orthorhombic BaMg2Pd in Cmcm, no. 63
functional: r2SCAN, for the best-conducting or the mean polarisation
first plasmon energy Ep (best-conducting or mean polarisation): 7.77 eV

rhombohedral BTh2 in R-3m, no. 166
functional: r2SCAN, for the best-conducting or the mean polarisation
first plasmon energy Ep (best-conducting or mean polarisation): 14.05 eV

rhombohedral CuIn3PtSn in R3m, no. 160
functional: r2SCAN+rVV10, for the best-conducting or the mean polarisation
first plasmon energy Ep (best-conducting or mean polarisation): 13.14 eV

rhombohedral In3MgPdPt3 in R-3m, no. 166, wavelength: 633, thickness: 10
functional: PBEsol, for the best-conducting or the mean polarisation
remark: above a zero of ε1 at 3.92 eV that is too damped to count
first plasmon energy Ep (best-conducting or mean polarisation): 13.57 eV

tetragonal Ca4In2N in I41/amd, no. 141
functional: r2SCAN+rVV10, for the best-conducting or the mean polarisation
remark: above a zero of ε1 at 0.70 eV that is too damped to count
first plasmon energy Ep (best-conducting or mean polarisation): 10.56 eV

Zr2Se3 in C2/c
functional: r2SCAN, for the best-conducting or the mean polarisation
first plasmon energy Ep (best-conducting or mean polarisation): 19.45 eV

tetragonal As2KRh2 in I4/mmm, no. 139
functional: r2SCAN, for the best-conducting or the mean polarisation
first plasmon energy Ep (best-conducting or mean polarisation): 11.67 eV

Mg2PtCd in Fm-3m, wavelength: 633, thickness: 10
functional: PBEsol, for the best-conducting or the mean polarisation
first plasmon energy Ep (best-conducting or mean polarisation): 12.59 eV